DFT results

Calculations on Na2Te2 (space group P6_3/mmc) with HSE06 yield a calculated minimum vertical gap between the valence and conduction bands of 1.00 eV, a density of 3.87 g/cm³ and a decomposition energy ΔEd (compound minus competing phases) of 12 meV per atom.
Calculations on Nb2SbO6F (space group Imma) with HSE06 yield a calculated minimum vertical gap between the valence and conduction bands of 3.36 eV and a calculated Eg (with SOC) of 3.04 eV.
With HSE06, we obtain for Sb2OSe2 (space group C2/m) a calculated minimum vertical gap between the valence and conduction bands of 1.54 eV.
Calculations on Sr3OTe2 (space group Pnma) with HSE06 yield a calculated minimum vertical gap between the valence and conduction bands of 2.84 eV.
Calculations on Cs3NaPb4 (space group Cmcm) with HSE06 yield a calculated minimum vertical gap between the valence and conduction bands of 1.12 eV and a calculated Eg (with SOC) of 0.80 eV.
Calculations on Cs2CdSnTe4 (space group I-42m) with HSE06 yield a calculated minimum vertical gap between the valence and conduction bands of 2.10 eV.
Calculations on Mg3P2 (space group P-3m1) with HSE06 yield a calculated minimum vertical gap between the valence and conduction bands of 2.62 eV. As measured, Mg3P2 (Ia-3) has a band gap of 1.6 eV (approximate value).
With HSE06, we obtain for Be3(PO4)2·2H2O (space group C2/c) a calculated minimum vertical gap between the valence and conduction bands of 8.02 eV.